Task: estimate the r²SCAN ΔSCF on r²SCAN+rVV10 geometries result for a surface Ti atom (bonded to 5 O, and to I of the adsorbate; 0.8 Å below the adsorbate-free surface's top heavy atom; one of 2 alike) beside intact adsorbed SiH2I2 on bare anatase TiO2(101) (coverage 0.86 per nm²) (remark: its lab check passed, but had no case like this; its calibration, in a metal, may not carry over; at best metastable, as a reacted form is lower; less sure for a transition metal in a compound).
Answer: BE(Ti 2p3/2) relative to E_vac of the surface prior to adsorption (single-line experimental calibration) 463.25 eV

Q: What does RPBE ΔSCF on r²SCAN+rVV10 geometries give for a surface Ti atom (bonded to 5 N, and to C of the adsorbate; 0.1 Å above the adsorbate-free surface's top heavy atom) beside the adsorbed product of the step AlEt3 → AlEt2* + Et* on bare TiN(100) surface (adsorbate coverage of 0.86 per nm²) (remark: its lab check passed, but had no case like this; its calibration, in a metal, may not carry over; the product may have lower forms)?
A: The binding energy of the Ti 2p3/2 photoemission line (zero at the Fermi level, calibrated using one measured line) is 455.00 eV.